Calculated properties

monoclinic ordered Ba0.5Sr0.5SnSe2 (P2/m, No. 10), substitutional bismuth impurity at the tin site (BiSn) (site 1 of 2), 1-in-8 replacement by WC (remark: doubtful: it includes the strain energy of another functional's geometry) → ΔE_sub 1.11 eV
orthorhombic Mg4NiZn (Fmmm, No. 69), substitutional gold impurity at the zinc site (AuZn), 1-in-4 replacement by r2SCAN → ΔE_sub -1.24 eV
hexagonal Mg3BN3, substitutional chromium impurity at the boron site (CrB), 1-in-8 replacement by r2SCAN (remark: doubtful) → ΔE_sub 4.04 eV
monoclinic NiPt (C2/m, No. 12), substitutional zinc impurity at the nickel site (ZnNi) (next to 4 Ni and 8 Pt), 1-in-16 replacement by MACE-MPA-0 (machine-learned potential) → ΔE_sub -0.83 eV
cubic EuPt4In (F-43m, No. 216), substitutional potassium impurity at the europium site (KEu), 1-in-4 replacement by r2SCAN-L (remark: doubtful: it includes the strain energy of another functional's geometry) → ΔE_sub 2.59 eV
cubic RhAs3 (Im-3, No. 204), substitutional iron impurity at the rhodium site (FeRh), 1-in-8 replacement by HSE06 (remark: doubtful: it includes the strain energy of another functional's geometry) → ΔE_sub 2.58 eV
rhombohedral IrRh (R-3m, No. 166), substitutional cobalt impurity at the iridium site (CoIr), 1-in-16 replacement by r2SCAN → ΔE_sub 0.13 eV
hexagonal Ti4ZnInO2 (P-6m2, No. 187), substitutional lead impurity at the titanium site (PbTi) (site 1 of 2), 1-in-16 replacement by HSE06 → ΔE_sub 2.61 eV
Ti3In (Pm-3n), Mg substituting for In, 1 in 8 by PBEsol → ΔE_sub 1.60 eV
orthorhombic RuRh5Al6 (Immm, No. 71), substitutional tin impurity at the aluminum site (SnAl) (next to 6 Rh and 2 Ru), 1-in-12 replacement by vdW-DF3-opt1 (remark: doubtful: it includes the strain energy of another functional's geometry) → ΔE_sub 1.97 eV
tetragonal Ca5GaGe2 (I4/mcm, No. 140), substitutional tin impurity at the gallium site (SnGa), 1-in-4 replacement by LDA (remark: doubtful: it includes the strain energy of another functional's geometry) → ΔE_sub -1.20 eV
tetragonal CsRbOsO4 (I-4, No. 82), substitutional barium impurity at the rubidium site (BaRb), 1-in-4 replacement by r2SCAN+D3(BJ) → ΔE_sub -1.69 eV